DFT results

[r²SCANh] LiAsO3 (lithium metaarsenate) (space group Pnna): magnetic moment = 0.00 μB/atom
[PBE] Li12Cu5Al3 (space group Pmm2): magnetic moment = 0.00 μB/atom
[r2SCAN] CsLuTe2 (space group P63/mmc): magnetic moment = 0.00 μB/atom
[r2SCAN] LaCrOSe2 (space group C2/m) (remark: the magnetic order is undecided): magnetic moment = 0.00 μB/atom
[r²SCAN+U] ZnFeI2F2 (space group I4122): magnetic moment = 0.00 μB/atom
[r2SCAN] ScTa4N5 (space group R-3m): magnetic moment = 0.00 μB/atom
[PBE] Pd4Ge (space group I4/m): magnetic moment = 0.00 μB/atom
[r²SCAN+U+rVV10] Mn2FeCl6 (space group P21212): magnetic moment = 0.00 μB/atom
[r²SCAN+U] Na4Fe5O10 (space group P-1) (remark: the magnetic order is undecided): magnetic moment = 0.00 μB/atom
[PBE+U] CsCr3O8 (space group P-3m1): magnetic moment = 0.00 μB/atom
[PBE] Cs3SbF6 (space group Fm-3m): magnetic moment = 0.00 μB/atom
[r2SCAN] CaIr4Zn2Ge2 (space group I4/mmm): magnetic moment = 0.00 μB/atom
[PBE] Pd9In (space group Cmmm): magnetic moment = 0.00 μB/atom
[r2SCAN] NaGeB6P (space group Amm2): magnetic moment = 0.00 μB/atom
[r2SCAN] VNiRu3Be3 (space group R-3m): magnetic moment = 0.00 μB/atom
[r²SCAN+rVV10] La2Ni2I (space group P63/mmc): magnetic moment = 0.00 μB/atom
[r2SCAN] Ba2Y2Co4O11 (space group P4/mmm): magnetic moment = 0.05 μB/atom
[r2SCAN] CaBeIrO5 (space group C2/c): magnetic moment = 0.00 μB/atom
[r2SCAN] SiHS (space group P21/c): magnetic moment = 0.00 μB/atom
[PBE] AgCuF3 (space group Pnma): magnetic moment = 0.00 μB/atom
[r²SCAN+rVV10] Cs7Rb2Te10 (space group P2/m): magnetic moment = 0.00 μB/atom
[r²SCAN+rVV10] Li3VO4·8H2O (space group P1): magnetic moment = 0.00 μB/atom
[r2SCAN] Na3Ni2O4I (space group P21/m) (remark: the magnetic order is undecided): magnetic moment = 0.20 μB/atom
[r2SCAN] CoMnS2 (space group P3m1): magnetic moment = 0.00 μB/atom